Simulation summary

- Nd$_{2}$Rh$_{3}$Al$_{9}$ in Cmcm: PBEsol energy to promote an f electron to empty band states (Hubbard-I limit) 4.3 eV